Calculated properties

Q: What does PET-OMAD-S (machine-learned potential) give for ScIn3N4 in Pm-3m, #221?
A: The polycrystalline longitudinal sound velocity is 6.585 km/s, the polycrystalline shear wave velocity is 3.784 km/s and the Debye temperature from elastic constants is 542.5 K.

Q: What does DFT (LDA) give for CuGaSeTe in I212121?
A: The cell length a is 5.716 Å, the lattice parameter b is 5.727 Å, the c lattice constant is 11.39 Å, the density is 6.055 g/cm³ and the mean nearest-neighbor separation is 2.424 Å.

Task: estimate the DFT (PBE) result for Ti3VSi2Ge2 in Pmmm (+1.6% biaxial strain in the (001) plane, other dimensions held) (remark: doubtful: the average over energy may be far from the value at the Fermi level itself, and can even change the other way).
Answer: density of states N(E) averaged over approximately E_F ± 0.2 eV 0.693 states/eV per atom

Q: What does HSE03 give for YScB2O6 in R-3, #148 (biaxial ε_∥ = +3%, (0001) plane)?
A: The calculated energy band gap is 6.05 eV.

Task: estimate the DFT (PBE) result for Rb7CrP4 in Pmn21, #31.
Answer: net magnetic moment μ 0.08 Bohr magnetons per atom

Q: What does PBE+U give for EuRh4B4 in P42/nmc, #137?
A: The ΔE_f is -0.44 eV atom⁻¹.

Task: estimate the PBEsol0 result for diamond-cubic Ge in Fd-3m, #227.
Answer: calculated minimum direct band gap 0.716 eV

Task: estimate the DFT (PBE) result for RhCo3 in Pmm2, #25 (under uniaxial strain of +1.5% in the [001] direction).
Answer: maximum first-shell Co–neighbour separation r_max 2.674 Å and avg. transverse strain ε_T -0.426 %